When GeS2(010) surface (space group Fdd2) (15.0 Å film) is calculated with PBEsol, the E_surf is 0.3 J/m^2. We ran GAM on a (110) surface slab of ScAuAg (about 7 Å thick, with Cu for the outermost Ag) and found that its work function Φ is 3.8 eV. When a nitrogen substitutional on carbon (site 1 of 3) in Ta4Nb2C3 (space group P3m1) (1 in 12) is calculated with r2SCAN, the lattice parameter a is 3.116 Å, the lattice parameter c is 14.85 Å, the average nearest-neighbor distance at the 6-coordinate dopant site is 2.191 Å and the per-atom volume change ΔV/V0 is -0.276 %. When MgZn2HgSTe3 (space group Pm) is calculated with PBEsol+D3(BJ) (remark: doubtful: it includes the strain energy of another functional's geometry), the MgZn3STe3–MgHg3STe3 mixing energy (Pm endmembers as reference) is -4.586 meV/atom. When Y3CoAl3Sn2(10-10) surface (space group P-62m) (18.6 Å film) is calculated with r2SCAN, the electronic DOS in a window of about ±0.2 eV centered on the Fermi energy is 0.381 states/eV per atom. When a gold substitutional on silver in Ag2HgSe2 (space group P-1) (1 in 14) is calculated with AM05 (remark: doubtful: it includes the strain energy of another functional's geometry), the substitution energy E_sub is 0.0 eV. When SrLaSi4(100) surface (space group I-4m2) (8.7 Å film) is calculated with r2SCAN+SOC, the electronic DOS in a window of about ±0.2 eV centered on the Fermi energy is 0.445 states/eV per atom. We ran PBEsol+DMFT on Fe5Al8 (space group I-43m) and found that its largest persistent d-electron local moment in the paramagnet is 1.309 μB and its largest instantaneous d-shell magnetic moment is 2.053 μB. When WNiAl(010) surface (space group Cmmm) (14.7 Å film) is calculated with PET-OMat-S (machine-learned potential), the E_surf is 3.0 J/m^2. We ran r2SCAN+D4 on Cu4Zn5 (space group I4/mmm) and found that its computed bandgap is 0.0 eV. We ran HSE03 on MgHfN2(10-10) surface (space group R-3m) (5.5 Å film) (remark: doubtful: the gap is so narrow that the bands may be crossed or inverted) and found that its computed minimum direct band gap is 0.498 eV. We ran RPA@r2SCAN on VZnHgGa (space group Pmmm) and found that its VZn2Ga–VHg2Ga mixing energy (P4/mmm endmembers as reference) is 11.42 meV/atom.